DFT results

Compound	Functional	Remark	ΔE_rxn (species adsorbed separately) [eV]
reaction of adsorbed CoH with adsorbed H to give adsorbed Co and adsorbed H2 on the Co/Si-terminated (100) surface of CoSi	RPBE//rev-vdW-DF2	this method puts whole depositions too far uphill	0.22